Relaxed structures from a DFT study of a free-standing (101) film of 6 cation layers cut from anatase (I41/amd) TiO2; 2×1 cell, bare, doped with 1 Zn for Ti and 1 O vacancy per 39 Å² cell

They can include metastable forms, forms that only their symmetry keeps from distorting, and reference structures, such as a clean host or a free molecule. Many lattices were held, and may come from another functional. Learned potentials proposed many of the starting structures, and made any amorphous part.

A film (47 O, 23 Ti and 1 Zn atoms), relaxed in r2SCAN+rVV10:
71
Lattice="7.5494 0 0 1.8873 5.1251 0 0 0 33.9" pbc="T T F"
O 3.791 3.18 6.999
O 7.567 3.18 6.997
O 3.791 0.167 7.647
O 7.566 0.167 7.647
Ti 3.792 4.779 7.862
Ti 7.565 4.78 7.859
O 1.904 1.618 8.403
O 5.679 1.618 8.402
Ti 3.792 2.002 8.415
Ti 7.566 2 8.414
O 3.791 3.843 9.369
O 7.566 3.844 9.367
O 3.791 1.597 10.458
O 7.565 1.598 10.455
Ti 3.792 3.345 11.3
Ti 7.564 3.348 11.291
O 1.903 3.753 11.379
O 5.679 3.753 11.38
O 1.904 0.121 11.931
O 5.678 0.121 11.931
Ti 3.791 0.493 12.024
Ti 7.566 0.487 12.022
O 3.791 2.305 12.841
O 7.566 2.307 12.837
O 3.79 0.117 13.98
O 7.566 0.119 13.975
Ti 7.561 1.925 14.745
Ti 3.795 1.915 14.771
O 1.903 2.309 14.873
O 5.679 2.308 14.874
O 3.793 3.787 15.446
O 7.564 3.79 15.437
Ti 1.904 4.152 15.561
Ti 5.678 4.169 15.565
O 3.793 0.863 16.338
O 7.566 0.869 16.328
O 1.898 3.815 17.485
O 5.682 3.813 17.497
Ti 7.557 0.529 18.213
Ti 3.799 0.499 18.278
O 1.904 0.899 18.37
O 5.68 0.891 18.382
O 3.794 2.367 18.952
O 7.563 2.369 18.961
Ti 1.908 2.725 19.081
Ti 5.676 2.761 19.093
O 1.919 4.585 19.815
O 5.671 4.571 19.853
O 1.92 2.418 21.003
O 5.654 2.399 21.012
Ti 1.884 4.279 21.666
Ti 5.695 4.19 21.833
O 3.796 4.618 21.9
O 7.563 4.59 21.866
O 7.56 0.979 22.408
O 3.795 0.943 22.492
Ti 1.905 1.298 22.598
Ti 5.671 1.363 22.607
O 1.922 3.239 23.32
O 5.69 3.111 23.397
O 5.714 0.806 24.486
O 1.856 1.037 24.51
Ti 1.932 2.844 25.068
O 3.779 2.813 25.445
Ti 5.705 2.611 25.523
O 7.606 2.962 25.489
Zn 3.839 4.788 25.833
Ti 7.587 4.955 26.004
O 5.729 4.426 26.23
O 1.894 4.472 26.17
O 5.717 1.423 26.903

A film (47 O, 23 Ti and 1 Zn atoms), relaxed in r2SCAN+rVV10:
71
Lattice="7.5494 0 0 1.8873 5.1251 0 0 0 34.1" pbc="T T F"
O 3.767 3.142 7.019
O 7.543 3.141 7.015
O 3.767 0.129 7.665
O 7.542 0.129 7.665
Ti 3.768 4.741 7.881
Ti 7.541 4.742 7.871
O 1.88 1.58 8.423
O 5.654 1.58 8.419
Ti 3.768 1.965 8.437
Ti 7.542 1.96 8.434
O 3.769 3.807 9.387
O 7.54 3.81 9.381
O 3.767 1.561 10.478
O 7.542 1.563 10.47
Ti 3.771 3.307 11.318
Ti 7.538 3.315 11.294
O 1.879 3.718 11.394
O 5.655 3.718 11.398
O 5.653 0.087 11.945
O 1.881 0.084 11.951
Ti 7.542 0.443 12.045
Ti 3.767 0.457 12.051
O 7.541 2.278 12.846
O 3.768 2.272 12.861
O 3.768 0.088 14.006
O 7.539 0.09 13.987
Ti 7.533 1.909 14.731
Ti 3.774 1.882 14.792
O 1.879 2.285 14.885
O 5.655 2.281 14.895
O 3.77 3.759 15.465
O 7.538 3.762 15.461
Ti 1.882 4.109 15.591
Ti 5.653 4.141 15.607
O 7.548 0.854 16.322
O 3.764 0.84 16.366
O 1.883 3.81 17.505
O 5.643 3.797 17.532
Ti 7.528 0.545 18.164
Ti 3.773 0.467 18.31
O 1.882 0.891 18.394
O 5.651 0.865 18.393
O 7.538 2.367 18.941
O 3.768 2.339 18.997
Ti 1.881 2.686 19.142
Ti 5.648 2.725 19.15
O 1.919 4.625 19.801
O 5.636 4.538 19.907
O 5.671 2.304 21.022
O 1.849 2.464 21.046
Ti 1.901 4.292 21.551
Ti 5.608 4.156 21.883
O 3.732 4.275 22.034
O 7.587 4.43 21.991
O 3.819 0.799 22.532
O 7.516 0.866 22.484
Zn 1.898 1.204 22.57
Ti 5.693 1.228 22.558
O 5.692 3.025 23.457
O 5.728 0.839 24.539
O 1.816 1.193 24.627
Ti 5.645 2.767 25.371
O 3.668 3.214 25.362
O 7.56 3.138 25.56
Ti 1.856 2.729 25.839
Ti 3.736 5.104 25.957
Ti 5.632 0.011 26.068
O 5.604 4.595 26.132
O 1.874 4.633 26.402
O 5.522 1.634 26.856
O 1.929 1.482 27.085

A film (47 O, 23 Ti and 1 Zn atoms), relaxed in r2SCAN+rVV10:
71
Lattice="7.5494 0 0 1.8873 5.1251 0 0 0 33.9" pbc="T T F"
O 3.767 3.185 6.982
O 7.544 3.186 6.981
O 3.768 0.172 7.631
O 7.543 0.171 7.632
Ti 3.769 4.785 7.848
Ti 7.542 4.785 7.846
O 1.881 1.623 8.388
O 5.655 1.623 8.385
Ti 3.768 2.008 8.398
Ti 7.543 2.006 8.396
O 3.77 3.847 9.353
O 7.541 3.848 9.352
O 3.771 1.602 10.441
O 7.541 1.601 10.438
Ti 3.77 3.348 11.288
Ti 7.542 3.355 11.28
O 1.881 3.759 11.359
O 5.657 3.756 11.367
O 1.881 0.125 11.911
O 5.656 0.125 11.917
Ti 3.767 0.5 12.005
Ti 7.545 0.496 11.996
O 3.761 2.309 12.826
O 7.548 2.307 12.82
O 3.763 0.118 13.957
O 7.552 0.118 13.958
Ti 7.54 1.93 14.738
Ti 3.77 1.912 14.765
O 5.655 2.31 14.846
O 1.881 2.309 14.866
O 3.768 3.788 15.438
O 7.545 3.792 15.411
Ti 1.882 4.169 15.526
Ti 5.655 4.172 15.535
O 3.776 0.849 16.317
O 7.524 0.871 16.313
O 1.87 3.827 17.477
O 5.678 3.782 17.462
Ti 7.54 0.536 18.221
Ti 3.751 0.458 18.279
O 1.875 0.926 18.302
O 5.652 0.84 18.392
O 3.763 2.339 18.917
O 7.546 2.377 18.951
Ti 5.64 2.726 19.042
Ti 1.9 2.75 19.024
O 5.487 4.516 19.804
O 2.005 4.6 19.828
O 5.645 2.209 20.944
O 1.93 2.449 20.981
Zn 5.676 4.121 21.745
Ti 1.699 4.29 21.69
O 7.557 4.594 21.872
O 7.82 0.818 22.361
O 3.629 0.87 22.468
Ti 5.467 1.368 22.518
Ti 1.949 1.609 22.649
O 5.466 3.024 23.406
O 1.995 3.26 23.382
O 5.776 0.815 24.415
O 1.857 0.938 24.53
Ti 5.664 2.725 25.353
O 7.554 3.093 25.403
Ti 1.886 2.719 25.548
O 3.753 3.105 25.506
Ti 7.562 5.073 25.949
Ti 3.774 5.058 26.001
O 5.662 4.563 26.122
O 1.881 4.551 26.27
O 5.627 1.541 26.789
O 1.885 1.52 26.919

A film (47 O, 23 Ti and 1 Zn atoms), relaxed in r2SCAN+rVV10:
71
Lattice="7.5494 0 0 1.8873 5.1251 0 0 0 33.8" pbc="T T F"
O 3.801 3.15 6.988
O 7.577 3.151 6.984
O 3.801 0.135 7.639
O 7.576 0.135 7.638
Ti 3.802 4.748 7.854
Ti 7.575 4.75 7.851
O 1.914 1.587 8.39
O 5.689 1.587 8.389
Ti 3.801 1.971 8.404
Ti 7.577 1.971 8.397
O 3.802 3.809 9.359
O 7.573 3.81 9.356
O 3.801 1.561 10.446
O 7.576 1.563 10.438
Ti 3.801 3.305 11.291
Ti 7.572 3.317 11.286
O 1.913 3.717 11.363
O 5.686 3.715 11.372
O 1.914 0.085 11.919
O 5.686 0.085 11.913
Ti 3.798 0.457 12.016
Ti 7.577 0.458 11.988
O 3.798 2.264 12.83
O 7.571 2.267 12.824
O 7.571 0.073 13.945
O 3.807 0.074 13.973
Ti 7.562 1.882 14.746
Ti 3.805 1.859 14.766
O 1.909 2.252 14.856
O 5.685 2.264 14.865
O 3.803 3.749 15.414
O 7.57 3.736 15.43
Ti 1.915 4.115 15.49
Ti 5.682 4.125 15.572
O 3.811 0.82 16.336
O 7.541 0.798 16.307
O 1.945 3.734 17.425
O 5.676 3.761 17.501
Ti 7.561 0.453 18.219
Ti 3.796 0.421 18.29
O 1.903 0.825 18.319
O 5.678 0.812 18.416
O 7.57 2.314 18.836
Ti 1.902 2.682 18.948
O 3.795 2.287 19.031
Ti 5.679 2.683 19.121
O 1.911 4.451 19.777
O 5.591 4.538 19.866
O 1.737 2.229 20.965
O 5.953 2.426 20.987
Ti 1.822 3.93 21.672
Ti 5.867 4.149 21.826
O 7.702 4.642 21.885
O 3.497 4.705 21.954
O 3.776 0.928 22.402
Ti 2.083 1.248 22.586
Zn 5.653 1.405 22.594
O 1.868 3.033 23.354
O 5.676 3.332 23.413
O 1.715 0.839 24.442
O 5.877 0.947 24.458
Ti 1.874 2.718 25.403
Ti 5.682 2.776 25.4
O 3.769 3.101 25.398
O 7.569 3.15 25.437
Ti 7.595 5.122 25.942
Ti 3.758 5.049 25.968
O 5.666 4.616 26.109
O 1.901 4.537 26.238
O 1.913 1.538 26.807
O 5.638 1.585 26.816

A film (47 O, 23 Ti and 1 Zn atoms), relaxed in r2SCAN+rVV10:
71
Lattice="7.5494 0 0 1.8873 5.1251 0 0 0 33.9" pbc="T T F"
O 3.794 3.128 7.006
O 7.576 3.127 7.012
O 3.797 0.115 7.653
O 7.573 0.113 7.664
Ti 3.797 4.729 7.869
Ti 7.572 4.725 7.877
O 1.911 1.565 8.417
O 5.684 1.566 8.41
Ti 3.798 1.949 8.419
Ti 7.572 1.95 8.429
O 3.804 3.789 9.375
O 7.563 3.791 9.383
O 3.804 1.543 10.466
O 7.568 1.545 10.465
Ti 3.794 3.305 11.299
Ti 7.573 3.289 11.322
O 1.908 3.704 11.378
O 5.684 3.702 11.4
O 1.911 0.07 11.934
O 5.683 0.068 11.955
Ti 3.798 0.444 12.022
Ti 7.571 0.444 12.031
O 3.775 2.262 12.843
O 7.581 2.241 12.85
O 0.038 0.04 13.981
O 3.792 0.088 13.998
Ti 7.553 1.828 14.806
Ti 3.796 1.905 14.755
O 5.678 2.306 14.824
O 1.905 2.216 14.916
O 7.566 3.713 15.45
O 3.8 3.758 15.468
Ti 5.703 4.127 15.548
Ti 1.894 4.095 15.563
O 7.399 0.768 16.325
O 3.92 0.861 16.351
O 1.919 3.579 17.474
O 5.722 3.838 17.507
Zn 7.593 0.394 18.232
Ti 3.616 0.55 18.208
O 1.923 0.864 18.433
O 4.095 2.192 18.89
O 7.433 2.263 18.988
Ti 1.714 2.746 19.06
Ti 5.757 2.987 19.196
O 1.671 4.478 19.882
O 5.825 4.676 19.884
O 2.01 2.348 20.978
O 5.664 2.444 21.082
Ti 1.913 4.214 21.762
O 3.794 4.584 21.858
Ti 5.679 4.205 21.954
O 7.565 4.573 22.013
O 7.571 0.958 22.426
O 3.798 0.942 22.544
Ti 1.907 1.375 22.541
Ti 5.687 1.333 22.591
O 1.9 3.086 23.377
O 5.661 3.119 23.462
O 1.883 0.836 24.483
O 5.715 0.869 24.516
Ti 1.901 2.683 25.422
Ti 5.675 2.695 25.497
O 3.787 3.067 25.472
O 7.564 3.079 25.469
Ti 3.783 5.039 25.995
Ti 7.576 5.035 26.011
O 1.902 4.521 26.213
O 5.678 4.532 26.225
O 1.897 1.515 26.849
O 5.675 1.503 26.894

A film (47 O, 23 Ti and 1 Zn atoms), relaxed in r2SCAN+rVV10:
71
Lattice="7.5494 0 0 1.8873 5.1251 0 0 0 33.9" pbc="T T F"
O 3.77 3.182 7.027
O 7.535 3.238 6.983
O 7.539 0.169 7.647
O 3.764 0.153 7.721
Ti 3.765 4.767 7.891
Ti 7.536 4.799 7.93
Ti 7.547 2.016 8.33
O 1.876 1.634 8.381
O 5.653 1.633 8.379
Ti 3.758 2.001 8.457
O 3.744 3.837 9.401
O 7.556 3.809 9.41
O 7.517 1.525 10.338
O 3.79 1.549 10.482
Ti 3.778 3.25 11.33
Ti 7.535 3.301 11.382
O 1.87 3.637 11.405
O 5.665 3.71 11.422
Ti 7.55 0.474 11.76
O 1.848 0.06 11.993
O 7.574 5.121 12.057
Ti 3.742 0.43 12.153
O 7.516 2.022 12.795
O 3.803 2.274 12.867
O 3.728 0.135 13.996
Ti 3.745 1.983 14.847
Zn 7.543 2.013 14.837
O 1.923 2.357 14.894
O 5.617 2.384 14.959
O 3.737 3.89 15.431
O 7.591 4.059 15.398
Ti 5.712 4.153 15.586
Ti 1.871 4.046 15.866
O 7.606 0.742 16.373
O 3.739 0.898 16.409
O 5.687 3.793 17.529
O 1.854 3.704 17.617
Ti 3.786 0.495 18.278
Ti 7.556 0.516 18.289
O 5.669 0.866 18.424
O 1.895 0.836 18.497
O 3.784 2.343 19.033
O 7.553 2.316 19.029
Ti 5.666 2.746 19.117
Ti 1.904 2.675 19.249
O 1.887 4.51 19.926
O 5.683 4.523 19.905
O 1.885 2.334 21.096
O 5.674 2.343 21.052
Ti 5.672 4.167 21.848
Ti 1.893 4.19 21.87
O 3.785 4.536 21.971
O 7.555 4.538 21.972
O 3.781 0.904 22.523
O 7.558 0.9 22.539
Ti 5.664 1.322 22.603
Ti 1.902 1.3 22.66
O 5.667 3.061 23.437
O 1.9 3.06 23.46
O 5.665 0.821 24.538
O 1.9 0.812 24.555
Ti 1.896 2.676 25.492
Ti 5.669 2.665 25.481
O 3.784 3.051 25.511
O 7.556 3.053 25.5
Ti 7.554 5.016 26.047
Ti 3.786 5.014 26.072
O 1.895 4.5 26.269
O 5.67 4.5 26.268
O 1.893 1.493 26.917
O 5.673 1.492 26.904

A film (47 O, 23 Ti and 1 Zn atoms), relaxed in r2SCAN+rVV10:
71
Lattice="7.5494 0 0 1.8873 5.1251 0 0 0 33.9" pbc="T T F"
O 3.793 3.165 7.02
O 7.558 3.164 7.014
O 3.788 0.148 7.674
O 7.563 0.15 7.663
Ti 3.787 4.763 7.886
Ti 7.566 4.761 7.881
O 1.901 1.601 8.415
O 5.676 1.6 8.426
Ti 3.789 1.984 8.431
Ti 7.563 1.986 8.431
O 3.779 3.824 9.393
O 7.576 3.822 9.384
O 3.777 1.575 10.474
O 7.573 1.573 10.472
Ti 3.788 3.333 11.322
Ti 7.568 3.317 11.32
O 1.906 3.723 11.42
O 5.676 3.738 11.379
O 5.677 0.1 11.932
O 1.903 0.096 11.969
Ti 3.797 0.47 12.018
Ti 7.558 0.477 12.048
O 3.835 2.268 12.86
O 7.535 2.287 12.853
O 3.808 0.074 14.003
O 7.529 0.104 13.991
Ti 3.776 1.882 14.772
Ti 7.584 1.882 14.808
O 1.916 2.316 14.805
O 5.675 2.232 14.966
O 3.798 3.743 15.42
O 7.558 3.768 15.486
Ti 5.67 4.109 15.547
Ti 1.914 4.137 15.569
O 7.769 0.845 16.323
O 3.655 0.807 16.384
O 1.915 3.719 17.444
O 5.61 3.732 17.524
Zn 7.57 0.576 18.217
Ti 3.956 0.464 18.25
O 5.648 0.889 18.423
O 3.489 2.107 18.939
O 7.616 2.449 19.008
Ti 5.779 2.738 19.094
Ti 1.875 3.051 19.137
O 5.54 4.529 19.846
O 2.088 4.669 19.924
O 5.615 2.386 20.999
O 1.842 2.442 21.06
Ti 5.636 4.223 21.828
Ti 1.891 4.233 21.885
O 7.536 4.604 21.867
O 3.774 4.589 22.009
O 3.762 0.962 22.467
O 7.535 0.969 22.507
Ti 1.876 1.39 22.575
Ti 5.648 1.361 22.556
O 1.874 3.131 23.44
O 5.676 3.113 23.387
O 1.884 0.884 24.513
O 5.637 0.865 24.487
Ti 5.654 2.71 25.442
Ti 1.882 2.713 25.474
O 3.77 3.099 25.463
O 7.541 3.093 25.471
Ti 3.769 5.061 26.01
Ti 7.538 5.057 25.998
O 5.656 4.545 26.215
O 1.879 4.551 26.224
O 1.886 1.531 26.886
O 5.654 1.535 26.857
